{"formula": "Au2SnY2", "sg": "P42/mnm", "case": "r2SCAN structure", "xc": "LAK", "product ρλ of resistivity and mean free path (constant mean free path, along a) [×10⁻¹⁶ Ω m²]": 42.4, "product ρλ of resistivity and mean free path (constant mean free path, along c) [×10⁻¹⁶ Ω m²]": 15.6, "product ρλ of resistivity and mean free path (constant mean free path, from the conductivity's mean over directions) [×10⁻¹⁶ Ω m²]": 27.0}